* Ga3Zn2Rh4 (space group I4/mmm, no. 139): r2SCAN E_form -0.6 eV/atom
* Zn5N4H14O14 (111) (space group C2/m, no. 12): r²SCAN+rVV10 surface energy per unit area 0.5 J m⁻²
* BeSiAs2 (space group Pmc21): HSE06 calculated E_gap 1.2 eV
* SnInGeTe3 (space group P3m1, no. 156): r2SCAN V/N 30 A^3/atom
* PtMgTeO6 (10-11) (space group P321, no. 150): r2SCAN (remark: may be polar) surface energy per unit area 1.5 J m⁻²
* TaCuLi2Se4 (space group P-42m, no. 111): HSE06 E_form -1.0 eV/atom
* BeNi2ZrBC (space group I4mm, no. 107): r2SCAN V/N 11 A^3/atom
* Zn4Sn2SeS3Cl8 (space group P2/c), gap: HSE06, wavelength: 589, thickness: 500: an independent-particle absorption spectrum with spin-orbit coupling (r²SCAN, with HSE06's shift) calculated absorption onset relative to the band gap with spin–orbit coupling 0.48 eV, index of refraction at λ = 589 nm with spin–orbit interaction 2.09, SOC-included refractive-index anisotropy Δn at 589 nm 0.021